First-principles data

With DFT (r2SCAN), we obtain for Cu15ZnAl4 (P4/mmm) a shear modulus of 48 GPa and a Young's modulus of 131 GPa. Calculations on NbW7Se16 (#187) with r²SCAN+rVV10 yield a formation energy of -0.66 eV/atom. Calculations on a (110)-oriented Ag3Au2Sn surface (#70) with DFT (r2SCAN) yield an adsorption energy of COOH by r2SCAN of -0.53 eV, an adsorption energy of HCOO by r2SCAN of -1.11 eV and an adsorption energy of COOH less that of HCOO by r2SCAN of 0.581 eV. With hybrid DFT (HSE06), we obtain for Hf15TcO32 (#8) a theoretical band gap of 3.10 eV.